First-principles data

monoclinic HfO2 (-111) surface, originally unterminated, in which S replaces O at 0.8 per square nanometre, recoil ejection of Hf from the surface, out-of-plane outward kick to Hf, recoil energy 17.93 eV, surface bonds 5 Hf-O and 1 Hf-S, 1.13 Å below the highest atom, 1.31 nm² cell, T 0 K, one MD run | r2SCAN molecular dynamics | polar ejection angle θ of HfOS at the moment of escape 13 ° | in-plane translational energy of HfOS on leaving the surface 0.05 eV | rovibrational kinetic energy of HfOS as it clears the surface 1.75 eV | slab kinetic energy as HfOS clears the surface 1.55 eV | largest displacement of any substrate atom when the HfOS fragment breaks free of the surface 0.74 Å